Computed values

compound  space group  theory  remark  formation energy [eV per atom]
AuInSb  P3m1  HSE06  doubtful: it includes the strain energy of another functional's geometry  -0.04
SiGeSe4O12  P-1, triclinic  optPBE-vdW  -  -1.31
Sc3Ru2Ga  P4/mmm, tetragonal  r²SCAN  -  -0.70
LaNi2P2  I4/mmm, tetragonal  PBEsol  -  -1.08
CaSc2Rh3  P4/mmm  r²SCAN  -  -0.86
SnVS4  R3m, rhombohedral  MACE-MPA-0 (machine-learned potential)  doubtful: it includes the strain energy of another functional's geometry  -0.39
CdZn4Te5  R3m, rhombohedral  r2SCAN+SOC  -  -0.54
SnHg4Se4Te  I-4m2, tetragonal  MACE-MPA-0 (machine-learned potential)  -  -0.19
EuInAlGe2  P3m1, trigonal  r²SCAN  -  -0.44
Sc2PdSi2  P4/mbm  HSE06  -  -1.04
Pb2MgSnTe4  R-3m, rhombohedral  LDA  -  -0.46
MgLaAg2Al  I-4m2, tetragonal  vdW-DF3-opt2  -  -0.30
YOsGe3  I4mm  HSE06  doubtful: it includes the strain energy of another functional's geometry  -0.47
Fr6O2IBr  P-6m2, hexagonal  r2SCAN+D3(BJ)-ATM  doubtful: it includes the strain energy of another functional's geometry  -1.51
Na2HgSiSe4  I-42m, tetragonal  PBEsol  -  -0.67
BaSb2As2O11  R-3m, rhombohedral  r²SCAN  -  -1.64
NaFeS2  C2/m, monoclinic  r²SCAN  not the ground state; doubtful  -0.65
K2HgTe  Fm-3m, cubic  PET-OMat-S (machine-learned potential)  -  -0.78
Y2LiSb4  P-4m2  PBEsol  -  -0.75
MoZr2C3  P3m1, trigonal  r²SCAN  -  -0.15
BeInAlSe3S  P1  HSE06  -  -0.90
CaMg2Al2N4  Cm, monoclinic  PBEsol  -  -1.15
Y2Co3Al  R-3m, rhombohedral  MS-B86bl  -  -0.22
PtPdIn  C2/m, monoclinic  optPBE-vdW  -  -0.43